DFT results

compound, case, functional, remark, result
bare W(110), "reaction Ta(NtBu)(NMe2)3 → C10H26N4Ta* + H* (by C-H scission; Ta(NtBu)(NMe2)3 = (tert-butylimido)tris(dimethylamido)tantalum) at a full inhibitor layer of aniline (bound by aniline → C6H6N* + ½ H2; 2.7 per nm²), 1.48 nm² cell", optB88-vdW//r²SCAN+rVV10, "not checked against measurements; a product has no bond to the surface, and might desorb; the inhibitors move aside, over an unknown barrier", reaction energy (from the separated reactants to the adsorbed products) -0.40 eV
"bare TaN(100) (cubic, distorted)", "reaction butanal → C4H7O* + H* (by C-H scission, on the surface's metal atoms), 1.54 nm² cell", r²SCAN+rVV10, this method missed its lab check on barriers; a bond of the adsorbed molecule is much longer than in the gas; a lower path may exist; a structure isn't fully relaxed; its electronic state is in doubt; the ideal slab's distortion is peculiar to this cell, activation barrier (from the adsorbed state) 1.35 eV
hexagonal-phase La2O3(0001) hydroxylated to 10.0 OH groups/nm², "reaction Hf(NMe2)4 → Hf(NMe2)3* + NMe2* (Hf(NMe2)4 = tetrakis(dimethylamido)hafnium), 1.20 nm² cell", r²SCAN+rVV10, "the slab has a lower form; the surface has many forms, and lower ones may exist", Bader charge of the reacting La atom at the transition state 2.12 e; Bader charge of the reacting O atom at the transition state -1.33 e; Bader charge of the reacting Hf atom at the transition state 2.56 e; Bader charge of the reacting N atom at the transition state -1.19 e
bare Mo(110), "Si(NCO)4 adsorbed on a full inhibitor layer of aniline (bound by aniline → C6H6N* + ½ H2; 2.6 per nm²), 1.54 nm² cell", rev-vdW-DF2//r²SCAN+rVV10, not checked against measurements, molecular adsorption energy (negative if bound) -0.65 eV
OH-terminated monoclinic HfO2(-111) (2.3 terminal and 2.3 bridging OH nm⁻²), "reaction O-H* + MoCl5 → O-MoCl4* + HCl (with that O pulled off the surface), 1.31 nm² cell", rev-vdW-DF2//r²SCAN+rVV10, r2SCAN+rVV10 missed its lab check on barriers; a lower path may exist; includes a rearrangement of the surface; other bonds change too, activation barrier (from the adsorbed state) 1.29 eV
bare (100) face of TiN, "bis(cyclopentadienyl)nickel adsorbed on a full inhibitor layer of aniline (bound by aniline → C6H6N* + ½ H2; 4.5 per nm²), 1.78 nm² cell", transition-state theory on optB88-vdW//r²SCAN+rVV10, not checked against measurements; its electronic state is in doubt; with estimated vibrations, Arrhenius activation energy of molecular desorption (250 °C) 0.50 eV; log10 of the rate constant of molecular desorption in s⁻¹ (150 °C) 10.7; log10 of the rate constant of molecular desorption in s⁻¹ (250 °C) 11.9; log10 of the rate constant of molecular desorption in s⁻¹ (350 °C) 12.6
Ru(0001) surface covered by disordered RuO2 with 3.8 OH/nm² (Ru native-oxide model), "reaction O-H* + Hf(NMe2)4 → O-Hf(NMe2)3* + HNMe2 (Hf(NMe2)4 = tetrakis(dimethylamido)hafnium) at a full inhibitor layer of butanethiol (bound by BuSH + OH* → C4H9S* + H2O; 3.8 per nm²), less one molecule per cell,, 1.57 nm² cell", optB88-vdW//r²SCAN+rVV10, not checked against measurements; its electronic state is in doubt; one patch of a glass that a learned potential made; the reference layer relaxed to a lower form, reaction energy (from the separated reactants to the adsorbed products) -1.00 eV
amorphous MoO3 with 4.1 OH per nm² (a model of molybdenum's native oxide), "reaction O-H* + Mo(MeCp)(CO)2(NO) → O-Mo(CO)2(NO)* + MeCpH (Mo(MeCp)(CO)2(NO) = dicarbonyl(methylcyclopentadienyl)(nitrosyl)molybdenum), 1.46 nm² cell", HSE06-D3(BJ)//r²SCAN+rVV10, not checked against measurements; one patch of a glass that a learned potential made, reaction energy (from the separated reactants to the adsorbed products) -0.98 eV
a-Si3N4 surface bearing 4.3 NH2 groups and 4.3 NH groups per nm², "reaction C4H11O3Si* + H2O → Si(nBu)(OH)3 + OH* at a full inhibitor layer of butyltrihydroxysilane (bound by Si(nBu)(OH)3 + NH2* → SiC4H11O3* + NH3; 3.4 per nm²), 1.16 nm² cell, gas at 10 Pa", transition-state theory on ωB97M-V//r²SCAN+rVV10, r2SCAN+rVV10 missed its lab check on layers' densities and losses; its edge-sharing tetrahedra may be unusually reactive; one patch of a glass that a learned potential made; the slab has a lower form, "log10 of the net rate per site in s⁻¹, ignoring competing reactions (150 °C) -15.8; log10 of the net rate per site in s⁻¹, ignoring competing reactions (250 °C) -12.9; log10 of the net rate per site in s⁻¹, ignoring competing reactions (350 °C) -10.8; log10 of the net rate per site in s⁻¹, ignoring competing reactions (450 °C) -9.3"
clean Ru(0001), "reaction HfCl4 → HfCl4* (between the inhibitors) at a full inhibitor layer of (dimethylamino)dimethyl(octyl)silane (bound by SiMe2(nOct)(NMe2) → SiC12H28N* + ½ H2; 1.9 per nm²), 1.57 nm² cell, gas at 10 Pa", transition-state theory on rev-vdW-DF2//r²SCAN+rVV10, "not checked against measurements; from a constrained structure, not a true saddle; the inhibitors move aside, over an unknown barrier; the top may be a constrained point on the way into the layer; with estimated vibrations", Arrhenius activation energy of the reaction from the adsorbed state (250 °C) 0.04 eV; log10 of the rate constant of the reaction from the adsorbed state in s⁻¹ (250 °C) 11.6; log10 of the reverse rate constant in s⁻¹ (250 °C) -1.8; log10 of the reaction probability per collision (250 °C) -1.2
α-cristobalite SiO2(101) at a coverage of 4.9 Cl nm⁻², "reaction Cl* + Hf(MeCp)2Me(OMe) → OMe* + Hf(MeCp)2MeCl (Hf(MeCp)2Me(OMe) = methoxo(methyl)bis(methylcyclopentadienyl)hafnium), 1.63 nm² cell", ωB97M-V//r²SCAN+rVV10, not checked against measurements, reaction energy (from the separated reactants to the adsorbed products) -1.30 eV; reaction energy (from the separated reactants to the separated products) -0.80 eV; desorption energy of the gaseous product 0.50 eV
bare tetragonal W2N(001) (β-Mo2N structure type), "reaction HfCl4 → HfCl3* + Cl*, 1.46 nm² cell", r²SCAN+rVV10, the slab has a lower form, Hf-Cl distance at the transition state (a bond that the reaction breaks) 4.16 Å; lower bound on the transition state's imaginary frequency 66 cm-1; zero-point correction to the transition-state energy (relative to the separated reactants) 0.02 eV
"native cobalt oxide, modelled as wurtzite CoO(0001) with 5.7 bridging OH/nm²", "reaction O-H* + Hf(NMe2)4 → O-Hf(NMe2)3* + HNMe2 (Hf(NMe2)4 = tetrakis(dimethylamido)hafnium) at a full inhibitor layer of butylphosphonic acid (bound by BuPO3H2 → PC4H10O3* + H*; 2.8 per nm²), 1.40 nm² cell", optB88-vdW//r²SCAN+rVV10, "not checked against measurements; a product has no bond to the surface, and might desorb; a surface atom is drawn up, over an unknown barrier; other bonds change too; this method nearly closes the oxide's gap", reaction energy (from the separated reactants to the adsorbed products) -2.49 eV; reaction energy (from the separated reactants to the separated products) -1.77 eV
"bare CoSi2(111), ending in a Si-Co-Si trilayer", "reaction Ru(tmm)(CO)3 → Ru(tmm)(CO)2* + CO* (Ru(tmm)(CO)3 = tricarbonyl(trimethylenemethane)ruthenium) at a full inhibitor layer of (dimethylamino)trimethylsilane (bound by SiMe3(NMe2) → SiC5H14N* + H*; 2.7 per nm²), 1.10 nm² cell", r²SCAN+rVV10, not checked against measurements; a spectator ligand has slipped on or left its metal, reaction energy (from the separated reactants to the adsorbed products) 1.30 eV
bare amorphous Al2O3, "reaction Ru(tmm)(CO)3 → Ru(tmm)(CO)2* + CO (Ru(tmm)(CO)3 = tricarbonyl(trimethylenemethane)ruthenium), 1.11 nm² cell", rev-vdW-DF2//r²SCAN+rVV10, not checked against measurements; one patch of a glass that a learned potential made, reaction energy (from the separated reactants to the adsorbed products) 0.15 eV; reaction energy (from the separated reactants to the separated products) 0.33 eV
bare Cu(111), "reaction [C5H4N]* + HfCp2Me2 → Me* + [C5H4N]Hf(C5H5)2Me* (HfCp2Me2 = bis(cyclopentadienyl)dimethylhafnium) at a full inhibitor layer of pyridine (bound by pyridine → C5H4N* + ½ H2; 4.7 per nm²), 1.48 nm² cell, gas at 10 Pa", transition-state theory on r²SCAN+rVV10, "not checked against measurements; from a constrained structure, not a true saddle; the final products' energy is unknown; with estimated vibrations", "log10 of the net rate per site in s⁻¹, ignoring competing reactions (150 °C) -57.0; log10 of the net rate per site in s⁻¹, ignoring competing reactions (250 °C) -46.5; log10 of the net rate per site in s⁻¹, ignoring competing reactions (350 °C) -39.3"